Simulation summary

## (112̄0)-oriented hexagonal KMgAs surface [P6₃mc, #186], 8.9 Å thick film
DFT (PBE) results
E_vac − E_VBM: 2.50 eV

## monoclinic La₄Te₃SO₄ [Cm, #8]
MACE-MPA-0 (machine-learned potential) results
B0: 73 GPa

## monoclinic ordered Zr₀.₅Ti₀.₅Si [P2₁/m, #11]
DFT-LDA results
mean density of states in a window of roughly ±0.4 eV centred on EF: 0.364 states/eV per atom

## GeSi2C2Sn [Cm], B substituting for Si, 1 in 10
DFT (PBE) results
remark: doubtful: it includes the strain energy of another functional's geometry
substitution energy E_sub: 0.47 eV

## (010)-oriented orthorhombic aluminum niobate surface [Pbcn, #60], 5.6 Å thick film
r2SCAN+D3(BJ) results
remark: doubtful: it includes the strain energy of another functional's geometry
specific surface energy: 1.07 J m-2

## (100)-oriented tetragonal Ga₃As₂Sb surface [I4̄m2, #119], 6.2 Å thick film
PBE+D3(BJ) results
remark: doubtful
workfunction: 4.66 eV

## (010)-oriented MnP-type chromium arsenide surface, 3.6 Å thick film
DFT (PBE) results
mean density of states in a window of roughly ±0.4 eV centred on EF: 0.626 states/eV per atom
spin polarization near the Fermi level: 31.43 %
largest single-site spin moment (m_max): 2.567 μ_B

## monoclinic In₄GaBAl₂Sb₈ [Cm, #8]
DFT (PBE) results
mean nearest-neighbour (NN) distance of gallium for a coordination number of 4: 2.737 Å
mean nearest-neighbour (NN) distance of boron for a coordination number of 4: 2.455 Å